Computed values

crystal; space group; system; method; result
TiCu7Al5; C2; -; HISS; N(E) within ~0.4 eV of EF 0.233 states/eV per atom
YPt3Ga4; P4/mmm; -; DFT (PBEsol); N(E) within ~0.4 eV of EF 0.456 states/eV per atom
CaP4; P2_1/c; -; r2SCAN+D3(BJ)-ATM; atomic volume 22.8 Å3/atom
Ir3Zn2; R-3m; -; optB88-vdW; computed E_gap 0.00 eV
Ca6IrAg5; C2/m; Pt_Ag defect (next to 8 Ca), 1 in 15; mBEEF; N(E) within ~0.4 eV of EF 0.519 states/eV per atom
LaPd4Sn2; P4_2/mnm; (001) facet, 10.6 Å film; DFT (PBEsol); N(E) within ~0.2 eV of EF 0.743 states/eV per atom
In2BiSe; Fddd; -; DFT (r2SCAN); "a-axis lattice constant 8.604 angstrom; b 8.629 angstrom; unit-cell parameter c 12.03 angstrom; crystallographic density Dx 7.701 g/cm3; mean nearest-neighbour (NN) spacing 2.906 angstrom; mean nearest-neighbour (NN) distance of selenium for a coordination number of 6 2.986 angstrom"
Li3PrSb2; P-3m1; (10-10) facet, 7.9 Å film; DFT (r2SCAN); "N(E) within ~0.2 eV of EF 0.377 states/eV per atom; spin polarisation near the Fermi level 83.54 %; largest local magnetic moment (spin contribution) 2.203 μ_B"